Computed values

We ran r²SCAN+U on CuSc2TiO6 in P21/c and found that its crystal density is 4.78 g cm⁻³ and its ΔE vs. competing phases is 59 meV atom⁻¹.
We ran r²SCAN+rVV10 on Zr2SbSe5I in No. 11 (no spin) and found that its crystal density is 5.36 g cm⁻³ and its energy of cohesion is 4.45 eV per atom.
We ran DFT-r2SCAN on BaOs2O6 (barium osmium oxide) in No. 38 and found that its crystal density is 8.21 g cm⁻³, its ΔE vs. competing phases is 50 meV atom⁻¹ and its energy of cohesion is 5.57 eV per atom.
When lithium metatitanate (Li2TiO3) in No. 15 is calculated with DFT-r2SCAN, the crystal density is 3.54 g cm⁻³, the ΔE vs. competing phases is 6 meV atom⁻¹ and the energy of cohesion is 5.59 eV per atom. Experiment gives Li2TiO3 (β, C2/c) a density of 3.413 g/cm³ (ceramic, biphasic sample, nominal 20 mol% Li2TiO3 in Li4SiO4, XRD Rietveld refinement).
We ran r²SCAN+rVV10 on FeTaO4 in P21/c and found that its crystal density is 7.55 g cm⁻³, its ΔE vs. competing phases is 25 meV atom⁻¹ and its energy of cohesion is 6.64 eV per atom.
When La4NiMn3O12 (lanthanum nickel manganese oxide) in No. 148 is calculated with r²SCAN+rVV10, the crystal density is 6.93 g cm⁻³, the ΔE vs. competing phases is 1 meV atom⁻¹ and the energy of cohesion is 6.31 eV per atom.
When HfNiGe (hafnium nickel germanide) in No. 186 is calculated with DFT-r2SCAN, the crystal density is 11.06 g cm⁻³, the ΔE vs. competing phases is 36 meV atom⁻¹, the energy of cohesion is 5.73 eV per atom and the D(E_F) is 0.19 per eV per atom.
When Ca2CrSiN4 in C2 is calculated with r²SCAN+rVV10, the crystal density is 3.62 g cm⁻³, the ΔE vs. competing phases is 109 meV atom⁻¹, the energy of cohesion is 5.23 eV per atom and the D(E_F) is 0.05 per eV per atom.
When HfW2B6 in P63/mmc is calculated with DFT-r2SCAN, the crystal density is 12.04 g cm⁻³, the ΔE vs. competing phases is 42 meV atom⁻¹, the energy of cohesion is 7.16 eV per atom and the D(E_F) is 0.27 per eV per atom.
When K2Pd3S4 (potassium palladium sulfide) in No. 70 is calculated with DFT-PBE, the crystal density is 3.97 g cm⁻³, the ΔE vs. competing phases is -53 meV atom⁻¹ and the energy of cohesion is 3.53 eV per atom.
When delafossite CuRhO2 in R-3m is calculated with DFT-PBE, the crystal density is 6.84 g cm⁻³, the ΔE vs. competing phases is -19 meV atom⁻¹ and the energy of cohesion is 4.49 eV per atom.
When vanadium monoselenide (VSe) in No. 129 is calculated with r²SCAN+rVV10, the crystal density is 5.10 g cm⁻³, the energy of cohesion is 4.50 eV per atom and the D(E_F) is 0.048 per eV per atom.